Task: estimate the DFT-PBEsol result for V3GeO8 [Immm] (remark: doubtful: the cell and its end members may not have kept one structure).
Answer: ΔE_mix vs. P42/mnm GeO2 and P42/mnm VO2 28.58 meV per atom